First-principles data

formula & space group & case & experiment & method & remark & result \\
\hline
CuBe$_{2}$O$_{3}$ & No. 131 & - & - & r²SCAN+U & - & enthalpy of formation -2.3 eV atom⁻¹ \\
Te$_{2}$Se & No. 160 & - & - & HSE06+D3 & - & total (electronic + ionic) dielectric constant 139 \\
Sr$_{2}$AlTaN$_{4}$ & No. 82 & - & - & DFT-HSE06 & without LO-TO splitting & highest phonon wavenumber at q = 0 (without LO–TO splitting) 891 cm⁻¹ \\
Sc$_{2}$ZrN$_{3}$ & No. 194 & - & - & DFT-r2SCAN & - & enthalpy of formation -2.1 eV atom⁻¹ \\
Ni$_{3}$Ge & No. 194 & - & - & DFT-r2SCAN & - & shear elastic modulus 73 GPa; Young's modulus (Y) 197 GPa \\
V$_{5}$SiC$_{2}$ & No. 140 & - & - & anisotropic Eliashberg theory in r²SCAN & - & anisotropic Migdal–Eliashberg critical temperature T$_{c}$ (r²SCAN, SOC-corrected where applicable) 0.0 K \\
HfGe & No. 63 & - & - & DFT-r2SCAN & - & charge-current spin polarization P$_{j}$ (majority spin positive) 0.00 %; lowest plasma frequency ω$_{p}$ along any direction 3.39 eV; max. eigenvalue of the ω$_{p}$ tensor 4.07 eV; ρλ product 21.3 10⁻¹⁶ Ω m²; best-axis resistivity scaling figure of merit ρ$_{0}$ × λ 19.1 10⁻¹⁶ Ω m²; ρ × λ (worst-case axis) 27.0 10⁻¹⁶ Ω m² \\
La$_{2}$O & No. 123 & - & - & DFT-r2SCAN & - & volume 23 A^3/atom \\
CsLiGa$_{2}$S$_{2}$Cl$_{4}$ & No. 15 & - & - & DFT-HSE06 & - & enthalpy of formation -1.4 eV atom⁻¹ \\
germanium monotelluride & No. 62 & - & GeTe (R3m): superconducting temperature = 0.3 K (1.5e+21 carriers per cm³, p-type, Ge-deficient) & DFT-r2SCAN & - & r2SCAN electron-phonon coupling constant λ at a doping of 0.1 electrons per atom 0.64; Allen-Dynes logarithmic average frequency ω$_{ln}$ for n-type doping of 0.1 carriers per atom, calculated with r2SCAN 8.1 meV; r2SCAN-based critical temperature for superconductivity in anisotropic theory under n-type doping of 0.1 electrons per atom 2.3 K; r2SCAN superconducting transition temperature at a doping of 0.1 electrons per atom 2.3 K \\
Ba$_{4}$SrCo$_{2}$N$_{4}$ & No. 14 & temperature: 300 & - & Boltzmann equation in r²SCAN & - & r2SCAN average phonon linewidth-to-frequency ratio at 300 K 6.4 %; r2SCAN coherence fraction κ$_{C}$/(κ$_{P}$ + κ$_{C}$) at 300 K 35 % \\
chalcopyrite copper indium ditelluride & - & - & - & DD-r²SCANH with spin-orbit coupling & - & DD-r2SCANH minimum direct gap minus fundamental gap 0.00 eV \\
Ir$_{2}$GaSn$_{2}$ & No. 164 & - & - & a learned potential, on a structure that the potential relaxed and DFT didn't & - & mean atomic volume of the structure optimised with a machine-learned potential and not with DFT 17.97 A^3/atom; energy of formation ΔE$_{f}$ from a machine-learned interatomic potential at the geometry optimized with that potential rather than DFT -0.304 eV atom⁻¹; energy relative to competing phases from a machine-learning potential, on a geometry optimized with the potential but not with DFT 85 meV/atom \\
Ta9As & Cmcm & - & - & r²SCAN+rVV10, from the optical spectrum & - & Drude plasma frequency 4.02 eV \\
Mg$_{3}$InGaSn$_{3}$Sb$_{8}$(102) surface & No. 81 & - & - & DFT-r2SCAN & - & surface energy 0.5 J m-2 \\
copper metagermanate & No. 148 & - & - & Boltzmann equation in r²SCAN+U & without scattering by spins & lattice thermal conductivity anisotropy κ$_{max}$/κ$_{min}$ at 300 K (r2SCAN+U, BTE) 1.25; lattice thermal conductivity along the least conductive direction at 300 K (BTE, r2SCAN+U) 3.04 W m-1 K-1; average κ$_{lat}$ (r2SCAN+U, 300 K) 3.30 W m-1 K-1 \\
ZnGeTeO$_{6}$ & No. 149 & - & - & DFT-HSE06 & - & calculated bandgap 4.0 eV \\
YCu$_{2}$O$_{4}$ & No. 15 & - & - & Boltzmann equation in the hybrid HSE06 & without scattering by spins & κ$_{L}$ anisotropy (max/min) at 300 K from the HSE06 phonon BTE 1.17; HSE06-BTE phonon thermal conductivity at 300 K, minimised over all directions 15.12 W m-1 K-1; Tr(κ$_{ph}$)/3 at 300 K at the HSE06 level 16.8 W m-1 K-1 \\
K$_{4}$CdGa$_{12}$Sb$_{6}$P$_{4}$ & No. 217 & - & - & DFT-r2SCAN & - & enthalpy of formation -0.4 eV atom⁻¹ \\
NdYIn$_{2}$O$_{6}$ & No. 157 & - & - & r²SCAN+rVV10 & - & enthalpy of formation -2.9 eV atom⁻¹ \\
Cu$_{5}$Al$_{9}$TiS$_{20}$(111) surface & No. 12 & - & - & DFT-r2SCAN & - & surface energy 0.6 J m-2 \\
SnO & P31c & - & - & r²SCAN+rVV10 & - & shear elastic modulus 18 GPa; Young's modulus (Y) 44 GPa \\
Lu$_{2}$SeS$_{2}$ & No. 71 & temperature: 300 & - & Boltzmann equation in r²SCAN+rVV10 & - & isotropic average of the lattice thermal conductivity tensor at 300 K (Boltzmann transport, r2SCAN meta-GGA) 7.09 W m-1 K-1; worst-direction phonon thermal conductivity k$_{ph}$ at 300 K (Boltzmann transport, r2SCAN) 4.83 W m-1 K-1; highest-to-lowest directional ratio of lattice thermal conductivity κ$_{l}$ at 300 K obtained by solving the BTE with r2SCAN force constants 1.78; mean fractional phonon linewidth ⟨Γ/ω⟩ at T = 300 K from vdW-corrected r²SCAN 1.6 %; relative coherence contribution to the lattice thermal conductivity at 300 K (BTE, r2SCAN) 1.21 % \\
AuScS$_{2}$ & No. 166 & - & - & r²SCAN+rVV10 & - & bulk modulus K 74 GPa \\
Ca$_{2}$Ti$_{3}$O$_{8}$ & No. 166 & - & - & PBE0 & - & electronic contribution to the dielectric constant 4.13; lowest Γ-point optical vibrational wavenumber -115 cm⁻¹; wavenumber of the highest vibrational mode at the Brillouin zone center with TO–LO splitting 738 cm⁻¹ \\
LiGaGeSi4As2 & R3m & temperature: 300 & - & r²SCAN+rVV10 & - & largest principal value of the r2SCAN BTE lattice thermal conductivity tensor at 300 K 31.23 W m-1 K-1; lattice contribution to the thermal conductivity at 300 K (directional average, single isotope per element, r2SCAN + BTE) 23.69 W m-1 K-1; 4ph scattering rate Γ$_{4ph}$ normalised by the total rate for heat-carrying modes at 300 K (BTE with r2SCAN force constants) 11.6 %; κ-weighted median phonon MFP (r2SCAN, BTE, 300 K) 104.9 nm; lattice contribution to the thermal conductivity along a at 300 K (Boltzmann transport, r2SCAN functional) 31.23 W m-1 K-1; lattice thermal cond. κ$_{latt}$ ∥ b (T = 300 K, r2SCAN, Boltzmann eq.) 31.23 W m-1 K-1 \\
La$_{3}$Ga$_{2}$AlCr$_{2}$O$_{12}$ & No. 122 & - & - & DFT-r2SCAN & - & enthalpy of formation -3.0 eV atom⁻¹ \\
Ba$_{2}$MgTaO$_{6}$ & No. 225 & - & - & DFT-r2SCAN & - & magnetic moment 0.1 μ_B/atom \\
Li$_{2}$Hg(10$\bar{1}$1) surface & No. 180 & - & - & DFT-r2SCAN & - & work function 2.8 eV \\
Na$_{4}$ScAs(112) surface & No. 139 & - & - & DFT-r2SCAN & - & work function 2.9 eV \\
zinc blende gallium(III) nitride & No. 216 & - & - & r²SCAN with the gap of HSE06, with independent particles & - & extinction coefficient κ of the film at a wavelength of 532 nm 0.00; film refractive index at 532 nm 2.34 \\
Cd2Nb2O7 & Fd-3m & - & - & G₀W₀@r²SCAN (with r²SCAN's spin-orbit coupling added) & - & smallest vertical gap minus band gap by single-shot GW including spin-orbit effects 0.40 eV \\